{"compound": "Cd2CP2O6Cl2·5H2O", "space_group": "P-1", "method": "r²SCAN+rVV10", "bulk over shear modulus": 1.99, "longitudinal sound speed [km/s]": 4.03, "transverse sound speed [km/s]": 2.21, "mean sound speed [km/s]": 2.46, "Debye temperature [K]": 331, "minimum lattice thermal conductivity [W/(m K)]": 0.96}
{"compound": "SrLa₂Mn₃O₉", "space_group": "P3̄m1", "method": "r²SCAN+U", "remark": "metallic, and in good metals electrons carry most of the heat", "bulk over shear modulus": 1.78, "longitudinal sound speed [km/s]": 7.12, "transverse sound speed [km/s]": 4.03, "mean sound speed [km/s]": 4.49, "Debye temperature [K]": 589, "minimum lattice thermal conductivity [W/(m K)]": 1.6}
{"compound": "ZrPtAl₅", "space_group": "P4/mmm", "method": "DFT-r2SCAN", "remark": "metallic, and in good metals electrons carry most of the heat", "bulk over shear modulus": 1.80, "longitudinal sound speed [km/s]": 6.06, "transverse sound speed [km/s]": 3.42, "mean sound speed [km/s]": 3.81, "Debye temperature [K]": 439, "minimum lattice thermal conductivity [W/(m K)]": 1.1}
{"compound": "Mg₂HgSe₃", "space_group": "Cc", "method": "r²SCAN+rVV10", "bulk over shear modulus": 3.30, "longitudinal sound speed [km/s]": 3.79, "transverse sound speed [km/s]": 1.76, "mean sound speed [km/s]": 1.98, "Debye temperature [K]": 197, "minimum lattice thermal conductivity [W/(m K)]": 0.45}
{"compound": "Ta₆Al₇", "space_group": "R3̄m", "method": "DFT-r2SCAN", "remark": "metallic, and in good metals electrons carry most of the heat", "bulk over shear modulus": 1.66, "longitudinal sound speed [km/s]": 5.51, "transverse sound speed [km/s]": 3.19, "mean sound speed [km/s]": 3.54, "Debye temperature [K]": 417, "minimum lattice thermal conductivity [W/(m K)]": 1.0}
{"compound": "NbWSi₄", "space_group": "C2/m", "method": "DFT-r2SCAN", "remark": "metallic, and in good metals electrons carry most of the heat", "bulk over shear modulus": 1.21, "longitudinal sound speed [km/s]": 7.48, "transverse sound speed [km/s]": 4.69, "mean sound speed [km/s]": 5.16, "Debye temperature [K]": 638, "minimum lattice thermal conductivity [W/(m K)]": 1.6}
{"compound": "lithium orthogermanate (Li₄GeO₄)", "space_group": "Cmcm", "method": "DFT-r2SCAN", "bulk over shear modulus": 1.69, "longitudinal sound speed [km/s]": 7.14, "transverse sound speed [km/s]": 4.11, "mean sound speed [km/s]": 4.56, "Debye temperature [K]": 641, "minimum lattice thermal conductivity [W/(m K)]": 1.9}
{"compound": "Ca₂Ga₂GeO₇", "space_group": "P2₁", "method": "DFT-r2SCAN", "bulk over shear modulus": 2.72, "longitudinal sound speed [km/s]": 5.80, "transverse sound speed [km/s]": 2.88, "mean sound speed [km/s]": 3.23, "Debye temperature [K]": 405, "minimum lattice thermal conductivity [W/(m K)]": 1.1}
{"compound": "CrI3", "space_group": "C2/m", "method": "r²SCAN+U+rVV10", "bulk over shear modulus": 1.58, "longitudinal sound speed [km/s]": 2.49, "transverse sound speed [km/s]": 1.46, "mean sound speed [km/s]": 1.62, "Debye temperature [K]": 148, "minimum lattice thermal conductivity [W/(m K)]": 0.28}
{"compound": "NaLa₂RuO₆", "space_group": "P2₁/c", "method": "DFT-r2SCAN", "bulk over shear modulus": 2.09, "longitudinal sound speed [km/s]": 5.52, "transverse sound speed [km/s]": 2.99, "mean sound speed [km/s]": 3.33, "Debye temperature [K]": 419, "minimum lattice thermal conductivity [W/(m K)]": 1.1}
{"compound": "PdAu₃In₃Sn₃", "space_group": "P3m1", "method": "DFT-r2SCAN", "remark": "metallic, and in good metals electrons carry most of the heat", "bulk over shear modulus": 3.36, "longitudinal sound speed [km/s]": 3.34, "transverse sound speed [km/s]": 1.54, "mean sound speed [km/s]": 1.74, "Debye temperature [K]": 182, "minimum lattice thermal conductivity [W/(m K)]": 0.44}
{"compound": "KHgI₃·H₂O", "space_group": "Pna2₁", "method": "r²SCAN+rVV10", "bulk over shear modulus": 2.42, "longitudinal sound speed [km/s]": 2.07, "transverse sound speed [km/s]": 1.07, "mean sound speed [km/s]": 1.19, "Debye temperature [K]": 117, "minimum lattice thermal conductivity [W/(m K)]": 0.25}
{"compound": "TiIr₄Al₃", "space_group": "I4/mmm", "method": "DFT-r2SCAN", "remark": "metallic, and in good metals electrons carry most of the heat", "bulk over shear modulus": 2.06, "longitudinal sound speed [km/s]": 5.52, "transverse sound speed [km/s]": 3.00, "mean sound speed [km/s]": 3.34, "Debye temperature [K]": 414, "minimum lattice thermal conductivity [W/(m K)]": 1.1}
{"compound": "C₅H₁₁Cl₂N₃", "space_group": "P2₁", "method": "r²SCAN+rVV10", "bulk over shear modulus": 2.42, "longitudinal sound speed [km/s]": 4.15, "transverse sound speed [km/s]": 2.15, "mean sound speed [km/s]": 2.40, "Debye temperature [K]": 335, "minimum lattice thermal conductivity [W/(m K)]": 1.0}
{"compound": "SrCo2(PO4)2", "space_group": "P-1", "method": "r²SCAN+U", "bulk over shear modulus": 2.12, "longitudinal sound speed [km/s]": 5.77, "transverse sound speed [km/s]": 3.10, "mean sound speed [km/s]": 3.46, "Debye temperature [K]": 452, "minimum lattice thermal conductivity [W/(m K)]": 1.3}
{"compound": "V₂CoIrSi₂", "space_group": "Pm", "method": "DFT-r2SCAN", "bulk over shear modulus": 2.13, "longitudinal sound speed [km/s]": 6.58, "transverse sound speed [km/s]": 3.53, "mean sound speed [km/s]": 3.95, "Debye temperature [K]": 484, "minimum lattice thermal conductivity [W/(m K)]": 1.3}